Simulation summary

[DFT-PBEsol] monoclinic ordered Cd0.75Zn0.25S0.75Te0.25 (Cm, #8) (remark: doubtful: the gap is so narrow that the bands may be inverted): directionally averaged hole effective mass (harmonic mean) = 0.194 m0
[PBEsol+D3(BJ)] AuAlSeS (Cm) (remark: doubtful): directionally averaged hole effective mass (harmonic mean) = 0.630 m0
[rev-vdW-DF2] monoclinic ordered WSe1.75S0.25 (Cm, #8): directionally averaged hole effective mass (harmonic mean) = 0.882 m0, ΔH_mix relative to WSe2 (P63/mmc) and WS2 (P63/mmc) = 2.385 meV/atom
[DFT-PBEsol] Zn5In2TeSe7 (Cm): directionally averaged hole effective mass (harmonic mean) = 0.488 m0, ΔH_mix relative to Zn5In2Se8 (I-4m2) and Zn5In2Te8 (I-4m2) = 7.219 meV/atom
[hybrid DFT (HSE06)] monoclinic BaTa2Se2S4 (Cm, #8): directionally averaged hole effective mass (harmonic mean) = 0.531 m0
[r2SCAN+rVV10] tetragonal Cs2NiBr5 (I4mm, #107): directionally averaged hole effective mass (harmonic mean) = 1.343 m0, highest spin moment of any atom = 0.908 μ_B
[DFT-PBEsol] orthorhombic MgTa2Se3S (Pmn2_1, #31) (remark: doubtful: the gap is so narrow that the bands may be inverted): directionally averaged hole effective mass (harmonic mean) = 0.661 m0
[r2SCAN+D3(BJ)-ATM] CsRhSe2 (P-3m1): directionally averaged hole effective mass (harmonic mean) = 1.227 m0
[DFT (LDA)] AlAsO4 (P21) (remark: doubtful): directionally averaged hole effective mass (harmonic mean) = 3.421 m0
[MN15-L] orthorhombic Al4ZrSiO10 (Amm2, #38): directionally averaged hole effective mass (harmonic mean) = 1.260 m0
[DFT-PBEsol] trigonal ordered Mg2Si0.5Ge0.5O4 (P3m1, #156): directionally averaged hole effective mass (harmonic mean) = 3.539 m0, Voigt–Reuss–Hill shear modulus = 64.47 GPa, E_VRH = 163.0 GPa, highest Γ-point phonon frequency of the simulation cell = 927.1 cm^-1, ΔH_mix relative to Mg2SiO4 (P-3m1) and Mg2GeO4 (P-3m1) = 1.180 meV/atom, ν_VRH = 0.265
[r2SCAN-L] monoclinic ordered HMg0.5Hg0.5OF (Pm, #6): directionally averaged hole effective mass (harmonic mean) = 2.214 m0
[DFT (LDA)] orthorhombic InAlBP3 (Imm2, #44): directionally averaged hole effective mass (harmonic mean) = 0.230 m0
[mBEEF] orthorhombic ordered CdS0.6Se0.2Te0.2 (Imm2, #44) (remark: doubtful): directionally averaged hole effective mass (harmonic mean) = 0.629 m0
[HSE12] Al2SiSe (I-42d): directionally averaged hole effective mass (harmonic mean) = 0.536 m0
[r2SCAN+D3(BJ)] monoclinic ordered Zr0.75Ti0.25SSe (Cm, #8): directionally averaged hole effective mass (harmonic mean) = 0.291 m0
[PBEsol+D3] tetragonal BaMgO2 (P4/nmm, #129) (remark: doubtful): directionally averaged hole effective mass (harmonic mean) = 1.496 m0
[DFT-PBEsol] Ir4BiSb3Se4 (R3): directionally averaged hole effective mass (harmonic mean) = 0.367 m0, median energy of optical transitions = 3.105 eV, ΔH_mix relative to IrBiSe (P213) and IrSbSe (P213) = 4.348 meV/atom
[PBEsol+D3(BJ)] orthorhombic ordered Mg0.25Zn0.75Se0.25Te0.75 (Pmm2, #25) (remark: doubtful): directionally averaged hole effective mass (harmonic mean) = 0.242 m0
[DFT-PBEsol] Cs4Li3AgTi2Te8 (C2): directionally averaged hole effective mass (harmonic mean) = 0.724 m0, ΔH_mix relative to Cs2Li2TiTe4 (C222) and Cs2Ag2TiTe4 (C222) = 0.105 meV/atom
[HSEsol] CdZnSiGeAs4 (I-4): directionally averaged hole effective mass (harmonic mean) = 0.167 m0, ΔH_mix relative to CdZnSi2As4 (I-4) and CdZnGe2As4 (I-4) = 1.906 meV/atom
[rVV10] monoclinic ordered W0.5Mo0.5STe (P2/m, #10) (remark: doubtful: the gap is so narrow that the bands may be inverted): directionally averaged hole effective mass (harmonic mean) = 0.773 m0
[DFT (r2SCAN)] CuCoS2 (P21/m): directionally averaged hole effective mass (harmonic mean) = 1.022 m0, Voigt–Reuss–Hill shear modulus = 36.20 GPa, E_VRH = 97.82 GPa, ν_VRH = 0.351, vL (polycrystal) = 5.711 km s⁻¹, vt (polycrystal) = 2.734 km s⁻¹
[DFT (r2SCAN)] Cs2HgClBr3 (Immm): directionally averaged hole effective mass (harmonic mean) = 0.679 m0
[TASK] trigonal Al5InAs6 (P31m, #157): directionally averaged hole effective mass (harmonic mean) = 0.355 m0
[DFT (r2SCAN)] tetragonal Ca6HfSe6S2 (I4/mmm, #139): directionally averaged hole effective mass (harmonic mean) = 0.591 m0, Voigt–Reuss–Hill shear modulus = 32.70 GPa, E_VRH = 80.01 GPa, ΔH_mix relative to Ca6HfS8 (Fm-3m) and Ca6HfSe8 (Fm-3m) = 8.328 meV/atom, ν_VRH = 0.224, vL (polycrystal) = 4.796 km s⁻¹
[TM] tetragonal Cs5AgBr4 (I4/mmm, #139): directionally averaged hole effective mass (harmonic mean) = 0.685 m0
[DFT (r2SCAN)] monoclinic AgInSTe (Cc, #9): directionally averaged hole effective mass (harmonic mean) = 0.225 m0
[DFT (r2SCAN)] Cs3Au2Br (P4/mmm): directionally averaged hole effective mass (harmonic mean) = 0.420 m0
[HSE12+SOC] Na2ThF6 (P-31m) (remark: doubtful): directionally averaged hole effective mass (harmonic mean) = 6.359 m0
[DFT (r2SCAN)] trigonal KRhTe2 (P-3m1, #164): directionally averaged hole effective mass (harmonic mean) = 0.651 m0
[DFT (r2SCAN)] tetragonal K4InBr5 (I4/m, #87): directionally averaged hole effective mass (harmonic mean) = 0.782 m0